crystal, symmetry, system, theory, remark, ⁴⁷Ti QCC [MHz], asymmetry of the EFG tensor
rutile TiO2, P42/mnm, "Cu on Ti's site, charge -1, spin 1, about D2h symmetry, nucleus: Ti with 6 O at 1.92 to 2.04 Å, 3.52 Å from the atom with the most spin, mean of 4 alike", HSE06, not checked against measurements, -15.8, 0.06